| Formula | System | Functional | Remark | Infrared intensity (per cell, field normal to the surface) [km/mol] |
|---|---|---|---|---|
| α-cristobalite SiO<sub>2</sub>(101) with a surface NH<sub>2</sub> density of 4.9 nm⁻² | band of the antisymmetric C-H stretch of CH3 bonded to Si (6 modes per cell) at the reacting site after the step N-H* + SiMe3(NMe2) → N-SiMe3* + HNMe2, 1.6 nm² surface cell | r2SCAN+rVV10 | not checked against measurements; one of several forms of this termination; the product may have lower forms | 23 |